Calculations on PdNi (P4/mmm, tetragonal) ((3,3) superlattice) with revPBE (remark: doubtful: it includes the strain energy of another functional's geometry) yield an energy of formation of 0.06 eV/atom.

Calculations on an atomically thin sheet of GaS (two monolayers in the same orientation, sulfur above sulfur) with LDA yield an electron affinity of 4.08 eV.

Calculations on ScHfN2 (P4/mmm, tetragonal) ((1,1) superlattice) with rev-vdW-DF2 yield a density of states within about 0.4 eV of the Fermi level of 0.215 states/eV per atom, a shear modulus (Hill average) of 185.4 GPa, a Young's modulus (Hill average) of 445.7 GPa, a Poisson's ratio (Hill average) of 0.202, a longitudinal speed of sound in a polycrystal of 7.349 km/s and a transverse speed of sound in a polycrystal of 4.492 km/s.

With PBEsol, we obtain for AlGaScInO6 (R3, rhombohedral) ((1,1) superlattice) a mean electron mass of 0.32 m_e.

With PBE+D3(BJ), we obtain for an atomically thin sheet of Y2Te2Se (2L, parallel, top-layer Te over bottom-layer Y) an electron affinity of 4.99 eV.

With PBE+D3(BJ), we obtain for an atomically thin sheet of GeSSe (bilayer, 180° twist, S on top of S) a lattice constant a of 3.500 Å, a mean distance to the nearest neighbour of 2.480 Å, a height between the outermost atoms of 8.822 Å and a spacing of the two layers' centres of 5.897 Å.

Calculations on Ga4P2AsSb (I-4, tetragonal) with PBEsol yield a hole mass (harmonic mean over directions) of 0.145 m_e.

Calculations on Mg6SSe5 (Cm, monoclinic) with r2SCAN yield a volume of 25.6 Å³/atom.